First-principles data

amorphous 4:2:3 indium-gallium-zinc oxide, Zn atom (bonded to 4 O; 3.85 Å from the defect) at an O vacancy (charge +2; the missing O was bonded to 1 In, 1 Ga and 1 Zn; nearest metals Zn at 2.1 Å, Ga at 2.4 Å, In at 2.5 Å, In at 3.0 Å and Zn at 3.0 Å)
functional: HSE06 on r2SCAN geometries
remark: such values missed their lab check; a learned potential made the glass
C_Q (e²qQ/h) of ⁶⁷Zn: 21.2 MHz

amorphous indium-zinc oxide (1:2 In:Zn), Zn atom (bonded to 5 O at 1.96 to 2.32 Å), pristine, quenched model 1
functional: HSE06 on r2SCAN geometries
remark: such values missed their lab check; a learned potential made the glass
C_Q (e²qQ/h) of ⁶⁷Zn: -20.4 MHz

amorphous InGaZnO4 of low density (5.24 g/cm³), Zn atom (neighbours O at 1.84, 1.86, 2.07 and 2.13 Å; nearest metal Zn at 3.13 Å; 2.41 Å from the defect) at interstitial H (charge +1; as a hydroxyl; nearest metals Zn at 2.4 Å, Zn at 2.5 Å, In at 2.7 Å, Ga at 3.5 Å and In at 3.6 Å)
functional: r2SCAN
remark: such values missed their lab check; a learned potential made the glass
C_Q (e²qQ/h) of ⁶⁷Zn: -33.9 MHz
η (EFG): 0.44

amorphous 2:1:2 indium-gallium-zinc oxide, Zn atom (bonded to 4 O; 3.15 Å from the defect) at an O vacancy holding two H (charge +2; as one H on metal and a hydroxyl; the missing O was bonded to 2 In, 1 Ga and 1 Zn; nearest metals Zn at 1.9 Å, In at 2.2 Å, Ga at 2.4 Å, In at 2.6 Å and Zn at 3.2 Å)
functional: r2SCAN
remark: such values missed their lab check; a learned potential made the glass; the sign means little, as η is near 1
C_Q (e²qQ/h) of ⁶⁷Zn: -21.4 MHz
η (EFG): 0.93

amorphous 3:2:1 indium-gallium-zinc oxide, Zn atom (bonded to 4 O; 3.45 Å from the defect) at an O vacancy holding one H (charge +1; as H on metal; the missing O was bonded to 2 In, 1 Ga and 1 Zn; nearest metals Ga at 1.9 Å, Zn at 2.5 Å, In at 2.7 Å, In at 3.1 Å and In at 3.6 Å)
functional: r2SCAN
remark: such values missed their lab check; a learned potential made the glass
C_Q (e²qQ/h) of ⁶⁷Zn: 33.7 MHz
η (EFG): 0.36

amorphous gallium-zinc oxide (1:2 Ga:Zn), Zn atom (bonded to 4 O; 2.70 Å from the defect) at an O vacancy holding two H (charge +2; as one H on metal and a hydroxyl; the missing O was bonded to 2 Ga and 1 Zn; nearest metals Ga at 1.8 Å, Ga at 1.9 Å, Zn at 2.3 Å, Zn at 2.7 Å and Zn at 3.6 Å)
functional: LAK on r2SCAN geometries
remark: such values missed their lab check; a learned potential made the glass
C_Q (e²qQ/h) of ⁶⁷Zn: 22.8 MHz

amorphous Ga-Zn oxide (Ga:Zn = 1:1), Zn atom (neighbours O at 1.99, 2.05, 2.06 and 2.21 Å; H at 1.72 Å; nearest metal Zn at 2.91 Å; 1.72 Å from the defect) at interstitial H (charge -1; as H on metal; nearest metals Zn at 1.7 Å, Zn at 1.8 Å, Ga at 2.5 Å, Zn at 3.1 Å and Ga at 3.3 Å)
functional: r2SCAN
remark: such values missed their lab check; a learned potential made the glass; usually not the lowest form at this charge
C_Q (e²qQ/h) of ⁶⁷Zn: 23.6 MHz
η (EFG): 0.10

amorphous In-Zn oxide (In:Zn = 1:3), Zn atom (bonded to 4 O; 2.95 Å from the defect) at interstitial H (charge -1; as a hydroxyl; nearest metals Zn at 2.6 Å, In at 2.7 Å, In at 2.8 Å, Zn at 2.9 Å and Zn at 2.9 Å)
functional: r2SCAN
remark: such values missed their lab check; a learned potential made the glass; it may ionize in a larger cell; metals trap two of the electrons, and in HSE06 such forms are almost never as stable as charge +1
C_Q (e²qQ/h) of ⁶⁷Zn: -27.9 MHz
η (EFG): 0.35

amorphous In-Ga-Zn oxide (In:Ga:Zn = 2:1:1), Zn atom (bonded to 4 O; 2.45 Å from the defect) at an O vacancy (charge +2; the missing O was bonded to 3 In and 1 Zn; nearest metals In at 2.4 Å, Zn at 2.5 Å, In at 2.6 Å, In at 2.6 Å and In at 3.4 Å)
functional: r2SCAN
remark: such values missed their lab check; a learned potential made the glass
C_Q (e²qQ/h) of ⁶⁷Zn: 20.7 MHz
η (EFG): 0.81

amorphous In-Ga-Zn oxide (In:Ga:Zn = 3:1:1), Zn atom (bonded to 4 O at 1.93 to 2.01 Å), defect-free, quenched sample 2
functional: r2SCAN with semicore states
remark: such values missed their lab check; a learned potential made the glass
C_Q (e²qQ/h) of ⁶⁷Zn: 23.6 MHz

amorphous 1:3:6 indium-gallium-zinc oxide, Zn atom (bonded to 4 O at 1.95 to 2.01 Å), pristine, quenched model 1
functional: HSE06 on r2SCAN geometries
remark: such values missed their lab check; a learned potential made the glass
C_Q (e²qQ/h) of ⁶⁷Zn: 15.0 MHz

amorphous 2:2:1 indium-gallium-zinc oxide, Zn atom (bonded to 5 O; 2.95 Å from the defect) at interstitial H (charge -1; as a hydroxyl; nearest metals Zn at 2.5 Å, In at 2.7 Å, In at 2.8 Å, Ga at 2.9 Å and Zn at 2.9 Å)
functional: HSE06 on r2SCAN geometries
remark: such values missed their lab check; a learned potential made the glass; it may ionize in a larger cell; metals trap two of the electrons, and in HSE06 such forms are almost never as stable as charge +1; includes a lasting rearrangement of the glass
C_Q (e²qQ/h) of ⁶⁷Zn: -27.3 MHz

amorphous In-Ga-Zn oxide (In:Ga:Zn = 1:1:4), Zn atom (bonded to 4 O; 3.19 Å from the defect) at an O vacancy holding one H (charge -1; as H on metal; the missing O was bonded to 4 Zn; nearest metals Zn at 1.1 Å, Zn at 1.6 Å, Zn at 2.2 Å, Zn at 3.2 Å and Zn at 3.3 Å)
functional: r2SCAN
remark: such values missed their lab check; a learned potential made the glass; metals trap two of the electrons, and in HSE06 such forms are almost never as stable as charge +1; includes a lasting rearrangement of the glass
C_Q (e²qQ/h) of ⁶⁷Zn: 21.3 MHz
η (EFG): 0.72

amorphous 2:3:1 indium-gallium-zinc oxide, Zn atom (bonded to 4 O; 3.46 Å from the defect) at an O vacancy holding two H (charge +2; as one H on metal and a hydroxyl; the missing O was bonded to 1 In and 2 Ga; nearest metals Ga at 2.0 Å, In at 2.0 Å, Ga at 2.5 Å, Zn at 3.5 Å and Ga at 3.5 Å)
functional: HSE06 on r2SCAN geometries
remark: such values missed their lab check; a learned potential made the glass
C_Q (e²qQ/h) of ⁶⁷Zn: 24.4 MHz

amorphous 1:1:2 indium-gallium-zinc oxide, Zn atom (bonded to 5 O at 1.92 to 2.23 Å), pristine, quenched model 2
functional: r2SCAN with semicore states
remark: such values missed their lab check; a learned potential made the glass
C_Q (e²qQ/h) of ⁶⁷Zn: -18.2 MHz

amorphous Ga-Zn oxide (Ga:Zn = 1:5), Zn atom (bonded to 4 O; to 3 O without the defect; 2.74 Å from the defect) at an O vacancy holding one H (charge +1; as H on metal; the missing O was bonded to 4 Zn; nearest metals Zn at 1.7 Å, Zn at 2.1 Å, Zn at 2.7 Å, Zn at 2.7 Å and Ga at 3.2 Å)
functional: HSE06 on r2SCAN geometries
remark: such values missed their lab check; a learned potential made the glass
C_Q (e²qQ/h) of ⁶⁷Zn: -25.0 MHz